Simulation summary

SiO2-covered Si(001) (model #3), Si dangling bond (backed by two Si and one O) (charge 0; spin moment 1 μB; 0.8 Å into the Si from the interface; nearest its centre are Si at 0.0 Å, O at 1.6 Å and Si at 2.3 Å) in a stack
functional: PBEsol on HSE06 geometries
remark: atoms' shifts narrowly missed their lab check; one small model of the interface
initial-state Si 2p BE with the defect minus that without it, for one atom 0.0 Å from the defect center: 0.31 eV
initial-state O 1s BE with the defect minus that without it, for one atom 1.6 Å from the defect center: 0.20 eV
defect-induced Si 2p core-level binding energy shift (initial-state approximation, single atom at 2.3 Å from the defect centre, lower-valued of 2 groups there): 0.00 eV
defect-induced chemical shift of the silicon 2p binding energy (initial state, one atom, higher-valued of 2 environments at 2.3 Å from the defect centre): 0.14 eV
initial-state O 1s BE with the defect minus that without it, for one atom 3.1 Å from the defect center: 0.08 eV
initial-state Si 2p BE with the defect minus that without it, for one atom 3.2 Å from the defect center: 0.06 eV